Interstitial F in monoclinic zirconia (P2_1/c, #14) (defect charge of -1) was studied in r2SCAN meta-GGA, where its Bader charge of one Zr atom 2.2 Å from the defect center equals 2.68 e, its Bader charge of one O atom 2.3 Å from the defect center equals -1.27 e, its Bader charge of one Zr atom 2.3 Å from the defect center equals 2.67 e, its Bader charge of one O atom 2.4 Å from the defect center (lower value of the 2 types at that distance) equals -1.34 e, its average Bader charge of 2 O atoms 2.4 Å from the defect center (higher-valued of 2 types at that distance) equals -1.28 e and its Bader charge of one Zr atom 2.4 Å from the defect center equals 2.67 e.

Within r2SCAN+rVV10, rutile TiO2 with 1 Si for Ti in 8 formula units ((001) film at 0% biaxial strain, space group C2/m, the ideal rutile cell's axes a ≤ b) (remark: not checked against measurements) is found to have a lattice parameter along the a axis of 4.539 Å, a unit-cell dimension b of 4.539 Å, a lattice parameter c of 2.921 Å, a V per formula unit of 30.09 Å³ and a largest deviation of α, β or γ from 90° of 0.2 deg.

In_6 on hydroxylated α-Al2O3(0001) (15.3 bridging OH nm⁻²) (energetically best arrangement flat on the substrate) was studied in r2SCAN+rVV10 (remark: the flat form isn't level), where its shortest In-In distance in the cluster equals 2.82 Å, its closest contact with a surface O atom equals 2.56 Å, its cluster charge by Bader (QTAIM) partitioning equals 0.24 e, its cluster-projected net spin moment, Hirshfeld scheme equals 0.0 μ_B and its adhesion energy relative to the free cluster frozen in its supported geometry (positive = bound) equals 2.13 eV.

The reaction MoCl5 → MoCl4* + Cl* at a full inhibitor layer of bis(dimethylamino)dimethylsilane (bound by SiMe2(NMe2)2 → SiC6H17N2* + ½ H2; 1.9 per nm²), less one molecule per cell, on bare Ru(0001) (1.57 nm² cell, gas at 10 Pa) was studied in transition-state theory on r2SCAN+rVV10 (remark: not checked against measurements; the product can fall back, so it assumes a further step that takes 1 s; with estimated vibrations), where its log10 of the net rate per site in s⁻¹ at 250 °C, ignoring competing reactions equals 2.4, its log10 of the net rate per site in s⁻¹ at 400 °C, ignoring competing reactions equals 2.0 and its log10 of the net rate per site in s⁻¹ at 550 °C, ignoring competing reactions equals 1.8.

Co at the Hf position in monoclinic hafnium oxide (P2_1/c, #14) (charge 0, spin 5/2, about C1 symmetry, nucleus: O with 2 Hf at 2.01 to 2.02 Å and 1 Co at 2.06 Å, 2.06 Å from the atom with the most spin) was studied in PBEsol on HSE06 geometries (remark: a lower, rearranged state exists), where its isotropic part of the ¹⁷O hyperfine tensor equals -10.0 MHz, its electron–nuclear dipolar coupling constant T for ¹⁷O (A∥ = A_iso + 2T) equals -5.32 MHz, its nuclear quadrupole coupling constant of ¹⁷O equals -2.42 MHz and its local spin population from Voronoi analysis equals 0.166 electrons.

Within r2SCAN+rVV10//rev-vdW-DF2, CH3CH(CH3)NH2(ads) on the mixed Ni–Si termination of NiSi(010) (unit cell edges b < a < c) (remark: the same calculation in rev-vdW-DF2 missed its lab check on binding energies) is found to have an adsorption Gibbs free energy ΔG_ads(T, p) at T = 200 °C and p = 10 Pa, harmonic approximation of -0.45 eV, an adsorption Gibbs free energy ΔG_ads(T, p) at T = 300 °C and p = 10 Pa, harmonic approximation of -0.19 eV and an adsorption Gibbs free energy ΔG_ads(T, p) at T = 400 °C and p = 10 Pa, harmonic approximation of 0.07 eV.

Within r2SCAN meta-GGA, a Zn atom (neighbours O at 1.86, 1.95, 1.99 and 2.15 Å; nearest metal In at 2.77 Å; 4.16 Å from the defect) at an O vacancy holding one H (charge 0; as H on metal; the missing O was bonded to 2 In and 1 Ga; nearest metals Ga at 1.7 Å, In at 1.9 Å, Ga at 3.3 Å, In at 3.4 Å and Zn at 3.7 Å) in amorphous InGaZnO4 of low density (4.75 g/cm³) (remark: a learned potential made the glass; this form is never the stable one in HSE06) is found to have a s-channel spin population in the atom's projector augmented-wave sphere of 0.001 electrons, a p-projected spin density integrated over the atomic PAW sphere of 0.000 electrons and an atomic d spin population ρ_d within the PAW radius of 0.000 electrons.

Within transition-state theory on r2SCAN+rVV10, the reaction CCTBA → Co2(CO)5(C6H10)* + CO (CCTBA = dicobalt hexacarbonyl tert-butylacetylene) on amorphous SiO2 with 4.1×10¹⁴ OH/cm² (in-plane cell area 1.45 nm², pressure of the gas 10 Pa) (remark: this method missed its lab check on sticking probabilities; a lower path may exist; one patch of a glass that a learned potential made; the saddle may be that of another motion; the slab has a lower form) is found to have a log10 of the net rate per site in s⁻¹ at 150 °C, ignoring competing reactions of -10.7, a log10 of the net rate per site in s⁻¹ at 250 °C, ignoring competing reactions of -8.7, a log10 of the net rate per site in s⁻¹ at 350 °C, ignoring competing reactions of -7.4 and a log10 of the net rate per site in s⁻¹ at 450 °C, ignoring competing reactions of -6.4.